First-principles data

According to ωB97M-V/C-PCM//B3LYP-D4, the reaction HF + Si(OH)3(SiH2OH) → SiH3(OH) + SiF(OH)3 in aqueous solution (1 molar in pure water, molecules treated as undissociated, explicit solvent omitted) (remark: checked against only a few measurements) has a free energy of reaction ΔGr (T = 25 °C) of -174.5 kJ mol⁻¹.

According to ωB97M-V/SMD//B3LYP-D4, the solution-phase reaction SiH(NH2)2(NHSiH3) + H3PO4 → SiH3(NH2) + P(O)(OH)2(OSiH(NH2)2) with water as the solvent (1 molar in pure water, molecules treated as undissociated, explicit solvent omitted) (remark: checked against only a few measurements) has a free energy of reaction ΔGr (T = 25 °C) of -59.0 kJ mol⁻¹ and an electronic reaction energy of -69.5 kJ mol⁻¹.

At the ωB97M-V/C-PCM//B3LYP-D4 level, the process P(O)(OH)2(OP(O)(OH)2) + H2O → H3PO4 + H3PO4 under aqueous conditions (1 molar in pure water, molecules treated as undissociated, explicit solvent omitted) (remark: checked against only a few measurements) shows a free energy of reaction ΔGr (T = 25 °C) of -25.3 kJ mol⁻¹.

According to ωB97M-V/C-PCM//B3LYP-D4, the aqueous HF + SiF3(OAs(OH)2) reaction that gives SiF4 + As(OH)3 (1 molar in pure water, molecules treated as undissociated, explicit solvent omitted) (remark: checked against only a few measurements) has a free energy of reaction ΔGr (T = 25 °C) of -14.4 kJ mol⁻¹.

According to ωB97M-V/C-PCM//B3LYP-D4, the solution-phase process Si(OH)2(NH2)(N(SiH3)2) + H2O → Si(OH)3(NH2) + SiH3(NHSiH3) (solvent: water) (1 molar in pure water, molecules treated as undissociated, explicit solvent omitted) (remark: checked against only a few measurements) has a free energy of reaction ΔGr (T = 25 °C) of -42.3 kJ mol⁻¹.

According to r²SCAN-D4/SMD//B3LYP-D4, the aqueous reaction H2O + Si(GeH3)(SiH3)2(SiH2OH) → SiH2(OH)2 + SiH(GeH3)(SiH3)2 (undissociated molecules at 1 mol/L in pure water, no explicit solvent) (remark: checked against only a few measurements) has a free energy of reaction ΔGr (T = 25 °C) of -95.7 kJ mol⁻¹.

At the ωB97M-V/SMD//B3LYP-D4 level, the aqueous reaction HF + Ge(OH)3(OGe(OH)3) → GeF(OH)3 + Ge(OH)4 (undissociated molecules at 1 mol/L in pure water, no explicit solvent) (remark: checked against only a few measurements; the continuum hydrates HF too weakly) shows a free energy of reaction ΔGr (T = 25 °C) of -29.3 kJ mol⁻¹ and an electronic reaction energy of -16.0 kJ mol⁻¹.

At the LC-ωPBE-D3(BJ)/SMD//B3LYP-D4 level, the aqueous reaction H2O + Ge(OH)3(NHGe(OH)3) → Ge(OH)3(NH2) + Ge(OH)4 (undissociated molecules at 1 mol/L in pure water, no explicit solvent) (remark: checked against only a few measurements) shows a free energy of reaction ΔGr (T = 25 °C) of -19.3 kJ mol⁻¹.

According to DLPNO-CCSD(T)/CBS//B3LYP-D4 plus ωB97M-V/SMD solvation, the aqueous reaction [BF4]⁻ + H2O → HF + [BF3(OH)]⁻ (1 molar in pure water, molecules treated as undissociated, explicit solvent omitted) (remark: ωB97M-V favors borates' fluorination far too much, to judge by measurements; the continuum hydrates HF too weakly) has a free energy of reaction ΔGr (T = 25 °C) of 50.0 kJ mol⁻¹.

At the ωB97M-V/SMD//B3LYP-D4 level, the reaction Si(CH3)2(NH2)(NHSiH3) + HF → SiF(CH3)2(NH2) + SiH3(NH2) in aqueous solution (1 molar in pure water, molecules treated as undissociated, explicit solvent omitted) (remark: checked against only a few measurements; the continuum hydrates HF too weakly) shows a free energy of reaction ΔGr (T = 25 °C) of -88.2 kJ mol⁻¹ and an electronic reaction energy of -84.2 kJ mol⁻¹.

According to ωB97M-V/C-PCM//B3LYP-D4, the aqueous reaction Si(OH)2(CH3)(OSiH3) + H2O → Si(OH)3(CH3) + SiH3(OH) (undissociated molecules at 1 mol/L in pure water, no explicit solvent) (remark: checked against only a few measurements) has a free energy of reaction ΔGr (T = 25 °C) of 5.6 kJ mol⁻¹.

At the r²SCAN-D4/SMD//B3LYP-D4 level, the reaction NH3 + SiH2(SiH3)2 → SiH(NH2)(SiH3)2 + H2 in aqueous solution (1 molar in pure water, molecules treated as undissociated, explicit solvent omitted) (remark: checked against only a few measurements) shows a free energy of reaction ΔGr (T = 25 °C) of -6.9 kJ mol⁻¹.

At the ωB97M-V/SMD//B3LYP-D4 level, the reaction CH3C(O)OOH + SiHF(GeH3)2 → CH3COOH + SiHF(GeH3)(OGeH3) in aqueous solution (1 molar in pure water, molecules treated as undissociated, explicit solvent omitted) (remark: checked against only a few measurements) shows a free energy of reaction ΔGr (T = 25 °C) of -460.3 kJ mol⁻¹ and an electronic reaction energy of -467.4 kJ mol⁻¹.

At the ωB97M-V/SMD//B3LYP-D4 level, the aqueous HBr + Ti(OH)3(OTi(OH)3) reaction that gives TiBr(OH)3 + Ti(OH)4 (1 molar in pure water, molecules treated as undissociated, explicit solvent omitted) (remark: checked against only a few measurements) shows a free energy of reaction ΔGr (T = 25 °C) of -25.1 kJ mol⁻¹ and an electronic reaction energy of -16.0 kJ mol⁻¹.

According to LC-ωPBE-D3(BJ)/SMD//B3LYP-D4, the reaction H2O + SiH2(OSiH3)2 → SiH2(OH)(OSiH3) + SiH3(OH) in aqueous solution (1 molar in pure water, molecules treated as undissociated, explicit solvent omitted) (remark: checked against only a few measurements) has a free energy of reaction ΔGr (T = 25 °C) of 6.5 kJ mol⁻¹.

At the r²SCAN-D4/SMD//B3LYP-D4 level, the reaction HF + GeF2(SiH3)2 → GeF3(SiH3) + SiH4 in aqueous solution (1 molar in pure water, molecules treated as undissociated, explicit solvent omitted) (remark: checked against only a few measurements; the continuum hydrates HF too weakly) shows a free energy of reaction ΔGr (T = 25 °C) of -57.0 kJ mol⁻¹.